Relaxed structures from a DFT study of Mo at the coincidence interface of Rh(111) with TiN(001)

They can include metastable forms and reference structures, such as a clean host or a free molecule. Learned potentials proposed many of the starting structures, and made any amorphous part.

A slab (MoN44Rh96Ti44, net moment 5.1 μB), relaxed in r2SCAN with the first 38 atoms held:
185
Lattice="-2.6874 9.3093 0 -10.7495 0 0 0 0 32.61" pbc="T T F"
N -4.193 0.887 12.735
N -5.904 3.469 12.844
N -7.606 6.022 12.847
N -11.761 6.814 12.827
N -0.064 0.025 12.911
Ti -2.164 0.435 12.9
Ti -6.222 1.343 12.895
N -8.317 1.757 12.895
N -1.761 2.547 12.899
Ti -3.831 2.932 12.887
Ti -7.936 3.831 12.899
N -10.029 4.297 12.882
N -3.457 5.067 12.876
Ti -5.543 5.539 12.877
Ti -9.648 6.369 12.945
Ti -3.11 7.27 12.93
N -5.158 7.612 12.86
Ti -7.256 8.15 12.896
N -9.307 8.539 12.862
Ti -10.439 2.173 12.973
Ti -1.404 4.754 12.988
Ti -11.348 8.917 12.976
Rh -7.676 2.021 15.012
Rh -2.211 2.111 14.989
Rh -6.253 4.283 15.011
Rh -3.568 4.478 14.965
Rh -7.611 6.613 14.961
Rh -4.902 6.829 14.988
Rh -8.946 8.991 14.985
Rh -3.489 9.085 15.049
Rh -9.053 4.38 15.123
Rh -4.891 2.052 15.178
Rh -2.175 6.724 15.238
Rh -6.227 9.084 15.172
Rh -10.323 6.718 15.317
Rh -10.283 2.064 15.375
Rh -11.627 4.394 15.357
Rh -11.631 9.037 15.354
Mo -1.38 4.674 4.754
N -2.109 0.465 6.503
N -6.263 1.317 6.51
N -10.397 2.133 6.55
N -3.839 2.989 6.529
N -7.972 3.852 6.509
N -5.532 5.548 6.502
N -9.665 6.411 6.537
N -3.104 7.263 6.543
N -7.245 8.085 6.506
N -11.392 8.933 6.511
Ti -1.736 2.504 6.601
Ti -9.986 4.241 6.596
N -1.376 4.7 6.642
Ti -3.517 5.157 6.595
Ti -11.759 6.893 6.602
Ti -0.031 0.045 6.699
Ti -4.201 0.887 6.662
Ti -8.344 1.715 6.693
Ti -5.908 3.409 6.672
Ti -7.601 5.994 6.677
Ti -5.16 7.68 6.68
Ti -9.308 8.512 6.681
N -4.188 0.894 8.626
N -5.893 3.429 8.644
Ti -1.372 4.7 8.604
N -11.759 6.818 8.644
N -0.031 0.044 8.672
Ti -2.115 0.466 8.679
Ti -6.26 1.322 8.675
N -8.343 1.738 8.667
Ti -10.424 2.186 8.7
N -1.74 2.58 8.655
Ti -3.802 3.026 8.657
Ti -7.974 3.86 8.678
N -10.048 4.273 8.652
N -3.454 5.125 8.653
Ti -5.534 5.544 8.669
N -7.612 5.97 8.653
Ti -9.702 6.371 8.668
Ti -3.077 7.211 8.685
N -5.163 7.661 8.653
Ti -7.243 8.083 8.671
N -9.319 8.506 8.654
Ti -11.393 8.928 8.694
Ti -4.183 0.885 10.699
Ti -8.348 1.737 10.748
Ti -5.902 3.448 10.718
Ti -7.616 5.998 10.731
Ti -5.152 7.638 10.727
Ti -9.327 8.521 10.733
Ti -0.033 0.042 10.76
N -2.105 0.464 10.799
N -6.269 1.324 10.795
N -10.417 2.158 10.839
Ti -1.736 2.578 10.77
N -3.816 3.003 10.79
N -7.981 3.861 10.805
Ti -10.056 4.28 10.788
N -1.373 4.692 10.81
Ti -3.439 5.1 10.774
N -5.523 5.542 10.791
N -9.685 6.399 10.813
Ti -11.76 6.818 10.781
N -3.085 7.234 10.819
N -7.243 8.088 10.793
N -11.398 8.931 10.827
Rh -6.305 1.256 17.31
Rh -3.592 1.291 17.346
Rh -7.64 3.594 17.308
Rh -4.933 3.61 17.323
Rh -6.276 5.913 17.261
Rh -3.607 5.964 17.318
Rh -7.635 8.237 17.3
Rh -4.931 8.283 17.337
Rh -0.927 1.277 17.406
Rh -2.278 3.616 17.379
Rh -8.957 5.93 17.388
Rh -8.948 1.287 17.491
Rh -10.296 3.606 17.502
Rh -11.65 5.929 17.502
Rh -13.005 8.256 17.453
Rh -10.293 8.271 17.463
Rh -4.934 0.497 19.528
Rh -6.277 2.831 19.523
Rh -3.605 2.832 19.539
Rh -7.607 5.153 19.529
Rh -4.94 5.158 19.503
Rh -6.278 7.475 19.508
Rh -10.321 0.502 19.602
Rh -7.603 0.503 19.603
Rh -2.265 0.505 19.554
Rh -8.947 2.831 19.614
Rh -0.924 2.83 19.594
Rh -10.295 5.157 19.619
Rh -2.275 5.159 19.584
Rh -11.653 7.485 19.618
Rh -8.944 7.479 19.572
Rh -3.616 7.487 19.563
Rh -4.939 2.048 21.759
Rh -2.26 2.05 21.764
Rh -10.31 2.058 21.788
Rh -7.613 2.055 21.783
Rh -11.657 4.383 21.784
Rh -8.953 4.383 21.784
Rh -6.275 4.374 21.76
Rh -3.605 4.38 21.759
Rh -10.303 6.711 21.791
Rh -7.613 6.701 21.764
Rh -4.943 6.704 21.751
Rh -2.253 6.707 21.78
Rh -11.652 9.041 21.793
Rh -8.958 9.031 21.777
Rh -6.284 9.029 21.755
Rh -3.598 9.031 21.774
Rh -3.596 1.271 23.944
Rh -0.91 1.277 23.947
Rh -4.936 3.599 23.949
Rh -2.255 3.603 23.945
Rh -6.276 5.926 23.949
Rh -3.599 5.928 23.944
Rh -4.942 8.253 23.945
Rh -8.964 1.281 23.964
Rh -6.274 1.273 23.959
Rh -10.309 3.609 23.958
Rh -7.615 3.604 23.962
Rh -11.655 5.933 23.959
Rh -8.959 5.933 23.962
Rh -13.001 8.259 23.954
Rh -10.306 8.262 23.964
Rh -7.619 8.253 23.953
Rh -10.313 0.502 26.106
Rh -7.621 0.502 26.116
Rh -4.932 0.493 26.111
Rh -2.25 0.497 26.1
Rh -8.966 2.832 26.113
Rh -6.277 2.823 26.115
Rh -3.593 2.821 26.101
Rh -0.907 2.828 26.102
Rh -4.934 5.148 26.106
Rh -10.311 5.158 26.11
Rh -7.62 5.152 26.116
Rh -2.251 5.155 26.102
Rh -11.656 7.485 26.11
Rh -8.964 7.482 26.116
Rh -6.276 7.474 26.109
Rh -3.594 7.48 26.102
